First-principles data

Calculations on Ce5Gd2O13 [R3m] with r2SCAN meta-GGA yield a nearest neighbours (Gd–O) of 2.14 Å and a nearest neighbours (Ce–O) of 2.29 Å.
With r2SCAN meta-GGA, we obtain for the Ca-Zn-Ga compound CaZn6Ga2 [P4/mmm] an elastic constant (C11) of 144 GPa, an elastic constant (C12) of 13.2 GPa, an elastic constant (C13) of 60.1 GPa, an elastic constant (C33) of 112 GPa, an elastic constant (C44) of 42.6 GPa and an elastic constant (C66) of 24.8 GPa.